DFT results

Formula; Symmetry; System; Method; Result
MnZn3SeTe3; Amm2; at 2 GPa; LDA; net magnetic moment μ 0.62 Bohr magnetons per atom
AgCu5Sn2; Pm; +0.8% uniaxial strain along [001]; LDA; volume 14.2 Å3/atom